Q: What does DFT (r2SCAN) give for MnV4S8 (P63/mmc)?
A: The calculated smallest valence-to-conduction band separation at the same k-point is 0.20 eV.

Task: estimate the DFT (r2SCAN) result for Ca3RhSn (Fmmm).
Answer: modulus of rigidity 20.2 GPa, Young's modulus of elasticity 52.7 GPa, Poisson's ratio ν 0.30, mass per unit volume 4.29 g/cm^3, bulk modulus −V(∂P/∂V) 44.0 GPa and universal elastic anisotropy index 1.2

Task: estimate the r2SCAN+U result for Sr2U2O7 (Imma).
Answer: magnetic moment 0.00 Bohr magnetons per atom

Task: estimate the DFT (r2SCAN) result for Ag6Au2Al (C2/m).
Answer: real part ε1 of the complex permittivity for 633 nm light -15 and optical dielectric constant (imaginary part, 633 nm) 9.2

Q: What does DFT (r2SCAN) give for Rb3PaO4 (Cmmm)?
A: The electron effective mass along [001] is 0.65 mₑ, the me*[100] is 0.76 mₑ and the effective electron mass in the b direction is 0.85 mₑ.

Task: estimate the r2SCAN+U result for RbNa2Mn3(P2O7)2Cl (C2/c).
Answer: elastic stiffness C46 -3.5 GPa

Task: estimate the r2SCAN+rVV10 shifted to the HSE06 gap result for KGaCl4 (Pnna).
Answer: index of refraction for a-polarized light (589 nm) 1.68, refractive index at 589 nm for light polarized along b 1.67 and refractive index n in the crystallographic c direction at λ = 589 nm 1.67

Task: estimate the r2SCAN+U+rVV10 result for Mg2CrI6 (C2/m).
Answer: distance to the convex hull 5 meV atom⁻¹, mass per unit volume 4.68 g/cm^3 and E_form (SOC) -0.982 eV atom⁻¹